Computed values

According to LDA, a 2D form of HfSSe [C2/m] (3 layers) has a m_e* of 0.33 m0.

At the r2SCAN+D3(BJ) level, InTe [R3m] shows a m_e* of 0.24 m0. Measurements on InTe (tetragonal, I4/mcm) find an electron mass of 0.09 m_e.

At the PBE+D3(BJ) level, a 2D form of WSSe [R3m] (1 layer) (remark: doubtful) shows a m_e* of 0.69 m0.

At the LDA level, ScGe2SbSe5 [P3m1] (remark: doubtful) shows a m_e* of 0.60 m0.

At the GGA-PBE level, WMoO6 [Pm] (remark: doubtful) shows a m_e* of 0.84 m0.

At the rev-vdW-DF2 level, MoO3-II shows a m_e* of 0.96 m0.

At the GGA-PBEsol level, the potassium tin lead iodide K8SnPbI12 [P2/m] shows a m_e* of 0.70 m0.

According to GGA-PBE, the indium scandium gallium oxide InSc2GaO6 [R3] has a m_e* of 0.44 m0.

At the r²SCAN level, In2Ga4P3As3 [Cm] shows a m_e* of 0.10 m0.

According to GFN1-xTB (tight binding), ZrGeSi4N8 [F-43m] has a m_e* of 0.42 m0.

According to GGA-PBEsol, YBiSbO4Br [I4/mmm] has a m_e* of 0.23 m0.

According to r2SCAN+D3(BJ), SiGe5N8 [I-4] has a m_e* of 0.26 m0.

At the r2SCAN+D3(BJ) level, a 2D form of indium gallium selenide InGaSe2 [P3m1] (2 layers) shows a m_e* of 0.16 m0.

According to GGA-PBE, a 2D form of Hf3ZrSSe7 [Cm] (2 layers) has a m_e* of 0.32 m0.

At the SCAN level, 3R-WS2 shows a m_e* of 0.56 m0.

At the GGA-PBE level, a 2D form of BiSb3SeSTe4 shows a m_e* of 0.10 m0.

According to PBE+D3(BJ), a 2D form of Bi2Sb2SeSTe4 [Cm] (1 layer) has a m_e* of 0.11 m0.

According to r²SCAN, the sodium rhenium oxide Na5ReO6 [C2/m] (remark: doubtful) has a m_e* of 1.68 m0.

At the r2SCAN+D3(BJ) level, BiSbSeTe2 [P2/m] shows a m_e* of 0.10 m0.

At the GGA-PBE level, AlIn5P3As3 [Cm] (remark: doubtful: the gap is so narrow that the bands may be inverted) shows a m_e* of 0.03 m0.

At the PBE+D3(BJ) level, SbI3Cl3F5 [P1] (remark: doubtful) shows a m_e* of 2.44 m0.

At the GGA-PBE level, Pb2GeSi3C6 [P31m] shows a m_e* of 0.42 m0.

At the PBE+D3 level, the cadmium tin sulfide CdSnS2 [R3m] shows a m_e* of 0.61 m0.

According to rSCAN, Se5S [C2] has a m_e* of 0.17 m0.